Computed values

Cs3Ca2I2Br5 (I4/mmm) by r2SCAN -> formation energy -2.14 eV/atom
Sr2Al2SiO7 (Cmm2) by r2SCAN -> formation energy -3.31 eV/atom; vs experimental value: Sr2Al2SiO7 (P-421m): formation enthalpy = -941.83 kcal/mol (298 K)
LiCuS2 (Cccm) by r2SCAN -> formation energy -0.54 eV/atom
TiP (I41md) by r2SCAN -> formation energy -1.13 eV/atom; vs experimental value: TiP (P63/mmc): formation enthalpy = -282.8 kJ/mol (298 K)
antiperovskite Fe3RhN by r2SCAN -> formation energy -0.14 eV/atom
NbVO5 (Pnma) by r2SCAN -> formation energy -2.73 eV/atom
La2Hf2O7 (Cmc21) by r2SCAN -> formation energy -3.81 eV/atom
Hf3ZrN (Pm) by r2SCAN -> formation energy -0.83 eV/atom